Within r2SCAN, the (10$\bar{1}$1) Ta$_2$W$_3$Mo$_2$ surface (space group R$\bar{3}$m, No. 166) (11.4 Å slab) is found to have a mean distance to the nearest neighbour of 2.655 Å, a distance between the film's outermost nuclei of 10.48 Å and a shortest distance between two atoms of 2.546 Å.